[DFT (PBEsol)] TaNbSi2C4 (space group P3m1): electronic density of states near the Fermi level (within about 0.4 eV) = 0.368 states/eV per atom
[DFT (PBE)] InGaNAs (space group R3m), neutral N vacancy, under -1% of biaxial strain in the (0001) plane (on the ordered crystal's own axes), 28-atom cell: electronic density of states near the Fermi level (within about 0.4 eV) = 0.203 states/eV per atom
[DFT (PBE)] Ni3Cd3S4 (space group Pm), P substituting for S (next to 1 Ni), 25% P: electronic density of states near the Fermi level (within about 0.4 eV) = 0.494 states/eV per atom
[rev-vdW-DF2] Sn5C3 (space group No. 215), Si on the C site (Si_{C}), x_Si = 16.7%: electronic density of states near the Fermi level (within about 0.4 eV) = 0.264 states/eV per atom
[DFT-LDA] Ti3IrSi4 (space group Pmc21): electronic density of states near the Fermi level (within about 0.4 eV) = 0.578 states/eV per atom
[DFT-LDA] NaBi (space group P4/mmm), Ge substituting for Bi, 6.25% Ge: electronic density of states near the Fermi level (within about 0.4 eV) = 0.380 states/eV per atom
[DFT (PBE)] HfZrMo4 (space group F-43m), neutral Mo vacancy, 24-atom cell: electronic density of states near the Fermi level (within about 0.4 eV) = 0.808 states/eV per atom
[r2SCAN meta-GGA] LiFeAs (space group No. 129): electronic density of states near the Fermi level (within about 0.4 eV) = 0.555 states/eV per atom, spin polarization near EF = 5.20 %, maximum local spin moment = 2.152 μ_B